DFT results

## wurtzite GaN (P63mc, hexagonal), Co at the Ga position (Co_{Ga}), charge +1, spin 5/2, about C3v symmetry, nucleus: N with 1 Co at 1.91 Å and 3 Ga at 1.98 to 1.99 Å, 1.91 Å from the atom with the most spin, mean of 3 alike
r²SCAN on HSE06 geometries results
remark: in a test radical the isotropic part was over 25% off the all-electron value
isotropic part of the nitrogen-14 hyperfine tensor: 8.70 MHz
axial part b of the ¹⁴N hyperfine interaction (A∥ = a_iso + 2b): 1.62 MHz

## wurtzite AlN (P63mc), Ir on Al's site, charge 0, spin 1, about C3v symmetry, nucleus: N with 3 Al at 1.85 to 1.88 Å and 1 Ir at 2.07 Å, 2.07 Å from the atom with the most spin, mean of 3 alike
HSE results
isotropic part of the nitrogen-14 hyperfine tensor: 6.36 MHz
axial part b of the ¹⁴N hyperfine interaction (A∥ = a_iso + 2b): -2.23 MHz
e²Qq/h (¹⁴N): 1.91 MHz
EFG asymmetry parameter η: 0.06
atomic spin population (Voronoi partitioning): 0.172 electrons
spin-up minus spin-down s occupation in the atom's PAW sphere: 0.006 electrons

## h-BN (P63/mmc), C on B's site next to N on B's site, at the measured lattice, charge 0, spin 1/2, about C1 symmetry, nucleus: N with 1 N at 1.40 Å and 2 B at 1.43 to 1.47 Å, 1.4 Å from the atom with the most spin
DD-PBE0 on HSE06 geometries results
isotropic part of the nitrogen-14 hyperfine tensor: -3.59 MHz
axial part b of the ¹⁴N hyperfine interaction (A∥ = a_iso + 2b): 2.59 MHz
e²Qq/h (¹⁴N): 3.78 MHz
atomic spin population (Voronoi partitioning): 0.043 electrons

## m-ZrO2, N–Nb complex (N_{O}–Nb_{Zr}), charge +1, spin 1/2, on the O site with 3 Zr at a mean 2.09 Å, about C1 symmetry, nucleus: N with 1 Nb at 2.02 Å and 2 Zr at 2.19 to 2.25 Å, part of the defect and with the most spin
PBEsol on HSE06 geometries results
remark: this charge is never the stable one
isotropic part of the nitrogen-14 hyperfine tensor: 13.9 MHz
axial part b of the ¹⁴N hyperfine interaction (A∥ = a_iso + 2b): 31.5 MHz
e²Qq/h (¹⁴N): 5.60 MHz
atomic spin population (Voronoi partitioning): 0.737 electrons

## beta-Si3N4, Os at the Si position (Os_{Si}), charge -1, spin 1/2, about Cs symmetry, nucleus: N with 3 Si at 1.72 to 1.75 Å, 4.55 Å from the atom with the most spin, mean of 2 alike
DD-PBE0 on HSE06 geometries results
isotropic part of the nitrogen-14 hyperfine tensor: 3.94 MHz
axial part b of the ¹⁴N hyperfine interaction (A∥ = a_iso + 2b): 0.47 MHz
e²Qq/h (¹⁴N): -2.33 MHz
atomic spin population (Voronoi partitioning): 0.009 electrons

## HfO2 (Pca21), N on O's site next to N on O's site, charge +3, spin 1/2, on the O site with 3 Hf at a mean 2.10 Å and the O site with 4 Hf at a mean 2.18 Å, about C1 symmetry, nucleus: N with 1 N at 1.17 Å and 2 Hf at 2.21 to 2.24 Å, part of the defect, 1.17 Å from the atom with the most spin
r²SCAN on HSE06 geometries results
remark: the electron may be partly the host's own; in a test radical the isotropic part was over 25% off the all-electron value
isotropic part of the nitrogen-14 hyperfine tensor: 6.08 MHz
axial part b of the ¹⁴N hyperfine interaction (A∥ = a_iso + 2b): 18.6 MHz